DFT results

## InGaZnO4 (space group P2/m), vacancy of O next to a vacancy of O, Ga and Zn ordered in rows, charge +2, on the O site with 1 Zn at 1.98 Å and 3 In at 2.15 to 2.17 Å, atom: O with 2 Ga at 1.89 to 1.93 Å and 2 Zn at 2.04 to 2.09 Å, 4.3 Å from the defect
HSE06 ΔSCF on r2SCAN geometries results
remark: such values missed their lab check
O 1s XPS chemical shift vs. the equivalent site in the defect-free crystal: 0.99 eV
O 1s core-level shift with respect to the site-averaged pristine bulk value: 1.27 eV

## SiO₂(101) (α-cristobalite, single SiOH: 4.9 nm⁻²), O atom (in Cl3H2HfO3Si; bonded to Si and Hf) of the adsorbed product of the step Hf-O-H* + SiCl4 → Hf-O-SiCl3* + HCl (earlier: HfCl4 binds at O-H and loses Cl as HCl, then H2O replaces the grafted group's Cl with OH, releasing HCl (three times)), at a coverage of 0.61/nm²
PBEsol ΔSCF on r2SCAN+rVV10 geometries results
remark: not checked against measurements; the product may have lower forms
O 1s CLS relative to O coordinated to 2 H in an isolated H₂O molecule: -2.54 eV